Simulation summary

| Compound | System | Functional | Remark | Ru-H bond distance [Å] | Ru-Ru bond length (min) [Å] | Longest Ru–Ru bond length [Å] | Surface–adsorbate Ru–N bond length [Å] |
|---|---|---|---|---|---|---|---|
| ruthenium (0001) bearing a complete H adlayer in the fcc positions | surface Ru atom (bonded to 2 H and 9 Ru, and to N of the adsorbate; level with the adsorbate-free surface's top heavy atom; one of 2 alike) beside intact adsorbed NO, at a coverage of 0.99/nm² | r2SCAN+rVV10 | a bond of the surface opens | 1.86 | 2.63 | 2.74 | 2.04 |